First-principles data

| Crystal | System | Method | Remark | Result |
|---|---|---|---|---|
| unsupported 8-cation-layer HfO2 (100) slab cleaved from the tetragonal P42/nmc phase | H2O adsorbed on both surfaces at 5 per 37 Å² each, indexed to lattice parameters 3.6, 3.6 and 5.2 Å | r2SCAN+rVV10 | not checked against measurements; it may have no barrier to the lower form; some molecules are loosely bound and turn easily; sensitive to the arrangement of H; only metastable | unsigned vacuum potential jump ΔV_vac between opposite faces 0.00 eV |
| freestanding (111)-oriented monoclinic ZrO2 (P21/c) thin film with a thickness of 5 cation layers | surface loading of 4 H2O for every 49 Å² of each face | r2SCAN+rVV10 | not checked against measurements; sensitive to the arrangement of H | unsigned vacuum potential jump ΔV_vac between opposite faces 0.00 eV; Δ(E_vac − E_VBM) relative to the bare film (bulk VBM, mean of the two faces) -0.80 eV |
| unsupported 6-cation-layer Hf0.5Zr0.5O2 (110) slab cleaved from the tetragonal P42/nmc phase | indexed using lattice parameters 3.6, 3.6 and 5.2 Å, Hf planes alternating with Zr planes, 1 O-to-NH exchange(s) per 26 Å² on each of the two surfaces | LDA on r2SCAN+rVV10 geometries | not checked against measurements; it may have no barrier to the lower form; sensitive to the arrangement of H; only metastable | unsigned vacuum potential jump ΔV_vac between opposite faces 0.01 eV |